Formula & Method & Unit-cell edge length a [Å] & c-axis length [Å] & experiment \\
\hline
hexagonal ErSi₂ & B3LYP & 4.095 & 3.980 & a = 3.799, c = 4.09 Å (hexagonal, AlB2 type, Si-deficient, also given as ErSi1.7) \\